First-principles data

formula; space group; theory; average volume per atom [Å³/atom]
CrTi4C5; R-3m, no. 166; revTPSS; 9.7
Al5Ni2Nd; Immm, no. 71; r²SCAN; 16.6
Zr5NiSb3; P63/mcm; PBEsol; 20.0
MgZnSe2; I-42d; HSE06; 24.7
ordered CdTe0.5S0.5; P3m1, no. 156; r²SCAN+rVV10; 29.6
Fe13Mn3; Amm2, no. 38; r²SCAN; 12.1
Ga2TeS2; Cc, no. 9; r²SCAN+rVV10; 24.4
Al4Fe3; I4/mmm, no. 139; r²SCAN; 12.7
SnCu2K2Te4; Ibam, no. 72; r²SCAN+rVV10; 30.9
Y17Zr6WO36; P1; r²SCAN; 14.4
Tm2OS2; P21/c, no. 14; r²SCAN; 18.3
AlScSi; Cmcm, no. 63; r²SCAN; 17.2
Y12Re5C15; P-62m; r²SCAN; 15.9
Pt2Sb3Te; P-3m1, no. 164; r²SCAN+rVV10; 23.9
GaGeTe; R-3m, no. 166; r²SCAN; 28.7
GaBaN; P4/nmm, no. 129; HSE06; 22.1